Calculated properties

Within r²SCAN+rVV10, Fe1 Nb5 (space group #123) (+1.6% biaxial (001) strain at constant perpendicular cell length) is found to have a magnetization M of 0.11 μB per atom.